DFT results

When rhombohedral TlErSeTe [R3m] is calculated with MACE-MPA-0 (machine-learned potential), the compression modulus is 34 GPa.

We ran PET-OMAD-S (machine-learned potential) on orthorhombic Mo₂HfSi₆ [C222] and found that its compression modulus is 176 GPa.

When monoclinic GaIn₂Al₂P₅ [Pm] is calculated with MACE-MPA-0+D3(BJ) (machine-learned potential), the compression modulus is 89 GPa.

We ran PET-MAD-S 1.6 (machine-learned potential) on tetragonal InSc₂YN₄ [I4̄m2] and found that its compression modulus is 184 GPa.

We ran MACE-MPA-0 (machine-learned potential) on orthorhombic InBAsP [I2₁2₁2₁] and found that its compression modulus is 67 GPa.

When In3GaSe2S2 [P3m1] is calculated with PBE+D3(BJ), the compression modulus is 30 GPa.

When rock-salt HfC [Fm-3m] is calculated with PET-MAD-S 1.6 (machine-learned potential), the compression modulus is 220 GPa. In experiments on HfC (Fm-3m), the bulk modulus is 241 GPa (298 K).

When monoclinic AlGa₅PN₂As₃ [Pm] is calculated with PET-MAD-S 1.6 (machine-learned potential), the compression modulus is 90 GPa.

When Cd2Zn4S3TeSe2 [Cm] is calculated with Stillinger-Weber (force field), the compression modulus is 73 GPa.

We ran PET-MAD-S 1.6+D3(BJ) (machine-learned potential) on monoclinic Al₂In₂BAs₅ [Cm] and found that its compression modulus is 70 GPa.

We ran SevenNet-l3i5+D3(BJ) (machine-learned potential) on monoclinic Ge₂Sn₃SiN₈ [Pm] and found that its compression modulus is 110 GPa.

We ran PET-OMAD-S (machine-learned potential) on orthorhombic Sn₃SiGe₂ [Imm2] and found that its compression modulus is 52 GPa.

When Mg2SnSiN4 [I-4] is calculated with PBE, the compression modulus is 144 GPa.

We ran PBEsol on Sn4GeC3 [P-43m] and found that its compression modulus is 101 GPa.

We ran PBE on trigonal Ga₆P₃As₂Sb [P3m1] and found that its compression modulus is 63 GPa.

We ran MACE-MPA-0+D3(BJ) (machine-learned potential) on rhombohedral Li₄PCl [R3̄m] and found that its compression modulus is 27 GPa.

When orthorhombic TiSiO₄ (titanium orthosilicate) [Cmmm] is calculated with MACE-MPA-0+D3(BJ) (machine-learned potential), the compression modulus is 262 GPa.

When monoclinic MoNbZr₂C₄ [C2/m] is calculated with PBE, the compression modulus is 269 GPa.

We ran MACE-MPA-0 (machine-learned potential) on monoclinic Al₅P₃Sb₂ [C2] and found that its compression modulus is 77 GPa.

We ran PET-MAD-S 1.6+D3(BJ) (machine-learned potential) on cubic SnRbCsCl₆ [F4̄3m] and found that its compression modulus is 15 GPa.

When triclinic Ga₆AlScO₁₂ [P1] is calculated with SevenNet-0 (machine-learned potential), the compression modulus is 149 GPa.

When orthorhombic NiCoFe₂ [Pmmm] is calculated with EAM (force field), the compression modulus is 140 GPa.

When Sc4AlN5 [C2/m] is calculated with PET-OMAD-S (machine-learned potential), the compression modulus is 209 GPa.

We ran PET-MAD-S 1.6 (machine-learned potential) on Ga3Al3As2Sb4 [Cm] and found that its compression modulus is 54 GPa.